At the r²SCAN level, a cerium atom occupying an aluminum lattice site in GaAlO3 (space group R32) (site fraction 1/8) shows a substitution energy of 1.79 eV.
At the r2SCAN+D3(BJ) level, an antimony atom occupying a tin lattice site (site 1 of 2) in Sn3GeO8 (space group Immm) (site fraction 1/6) (remark: doubtful: it includes the strain energy of another functional's geometry) shows a substitution energy of 1.98 eV.
At the r2SCAN+D3(BJ) level, a sulfur atom occupying a chlorine lattice site in calcium chloride (space group R-3m) (site fraction 1/32) (remark: doubtful: the run may have ended in a false, metastable or unconverged electronic or spin state) shows a substitution energy of 3.62 eV.
According to GGA-PBE, Pb substituting for Ga (site 2 of 3) in Ga6AsN5 (space group P31m) (1 in 18) has a substitution energy of 2.91 eV.
At the GGA-PBEsol level, a zirconium atom occupying a titanium lattice site in Ta3TiC4 (space group P4/mmm) (site fraction 1/4) shows a substitution energy of 0.27 eV.
According to PET-OMat-S (machine-learned potential), Pb substituting for Al in V3Al (space group Pm-3n) (1 in 8) has a substitution energy of 1.35 eV.
According to rSCAN, a gallium atom occupying a cadmium lattice site in a sheet of cadmium iodide (site fraction 1/12) (remark: doubtful: it includes the strain energy of another functional's geometry) has a substitution energy of 1.25 eV.
According to SevenNet-0 (machine-learned potential), a fluorine atom occupying an oxygen lattice site (next to 2 Zr) in HZO (space group P-4m2) (site fraction 1/16) has a substitution energy of 0.74 eV.
At the GGA-PBEsol level, an oxygen atom occupying a nitrogen lattice site (site 2 of 2) in β-silicon nitride (site fraction 1/16) (remark: doubtful: it includes the strain energy of another functional's geometry) shows a substitution energy of 1.11 eV.
According to LDA, a zinc atom occupying an iron lattice site in FeCoSi4 (space group R-3m) (site fraction 1/4) (remark: doubtful: it includes the strain energy of another functional's geometry) has a substitution energy of 1.42 eV.
According to GGA-PBE, a palladium atom occupying a platinum lattice site in PtCuAl3 (space group P3m1) (1-in-9 doping, with +2% equibiaxial strain parallel to (0001)) has a substitution energy of 0.57 eV.
According to GGA-PBEsol, a copper atom occupying a nickel lattice site in cubic Laves phase ScNi2 (site fraction 1/16) has a substitution energy of 0.40 eV.